* wurtzite magnesium selenide, (0001) plane strained biaxially by +1%: PBEsol+D3(BJ) energy relative to the unstrained structure 1.061 meV atom⁻¹, direction-averaged in-plane stress σ$_{ip}$ (positive for tension) 0.687 GPa
* alpha-tungsten(VI) oxide (P4/ncc, No. 130), -3% [110] uniaxial strain: PET-OMAD-S (machine-learned potential) energy relative to the unstrained structure 9.474 meV atom⁻¹, uniaxial stress (tension positive) -7.849 GPa
* Ga$_5$N$_3$As$_2$ (R3m, No. 160), (10$\bar{1}$0) plane strained biaxially by -1%: CHGNet 0.3.0 (machine-learned potential) energy relative to the unstrained structure 1.062 meV atom⁻¹, direction-averaged in-plane stress σ$_{ip}$ (positive for tension) -1.026 GPa
* Sr$_2$Ru$_2$NiIrAs$_4$ (C222, No. 21), (010) plane strained biaxially by -2.4%: PET-OMat-S (machine-learned potential) energy relative to the unstrained structure 9.386 meV atom⁻¹, direction-averaged in-plane stress σ$_{ip}$ (positive for tension) -3.291 GPa
* TiAg (Pmma), +2.4% biaxial strain in the (010) plane: DFT (PBEsol) (remark: doubtful) energy relative to the unstrained structure 11.79 meV atom⁻¹
* Ca4AsSbO (I4mm), +1.6% biaxial strain in the (100) plane, other dimensions held: DFT (PBEsol) energy relative to the unstrained structure 4.391 meV atom⁻¹, direction-averaged in-plane stress σ$_{ip}$ (positive for tension) 1.892 GPa
* hexagonal zinc sulphide, ε = -2.4% along [11$\bar{2}$0], all other strain components zero: DFT (PBEsol) energy relative to the unstrained structure 4.870 meV atom⁻¹, uniaxial stress (tension positive) -3.177 GPa
* MgHgSn$_2$P$_4$ (I$\bar{4}$, No. 82), -0.8% [001] uniaxial strain: r2SCAN meta-GGA energy relative to the unstrained structure 0.257 meV atom⁻¹, uniaxial stress (tension positive) -0.405 GPa
* Y$_6$Zn$_3$AlGa$_2$ (Immm, No. 71), +2.4% [001] uniaxial strain: PET-OMat-S (machine-learned potential) energy relative to the unstrained structure 3.757 meV atom⁻¹, uniaxial stress (tension positive) 2.167 GPa
* Zr6WPt (I4/mmm), -1.6% uniaxial strain along [110]: PET-MAD-S 1.6 (machine-learned potential) energy relative to the unstrained structure 1.726 meV atom⁻¹, uniaxial stress (tension positive) -1.678 GPa
* Ta$_5$Rh (P4/mmm, No. 123), (001) plane strained biaxially by +1%: PET-OMat-S (machine-learned potential) energy relative to the unstrained structure 2.750 meV atom⁻¹, direction-averaged in-plane stress σ$_{ip}$ (positive for tension) 2.537 GPa
* 4H-tin disulfide (P6$_3$mc, No. 186), sheared by +2.25% between the [1$\bar{1}$00] and [0001] axes: r2SCAN+D3(BJ) energy relative to the unstrained structure 0.350 meV atom⁻¹, shear stress component 0.214 GPa